MoSi2 (molybdenum disilicide) (No. 139), C11b, [100](001) shear, all other σij = 0 / r²SCAN / volume change (at 28% shear strain): 7.0 %
WSi2 (I4/mmm), C11b structure, under a constant hydrostatic pressure of 8 GPa, in shear on (110) along [1-11], other stresses relaxed, stress and strain counted from the hydrostatic state / r²SCAN / volume change (at 21% shear strain): 2.4 % / volume change (at 24.5% shear strain): 3.1 % / volume change (at 28% shear strain): 3.9 %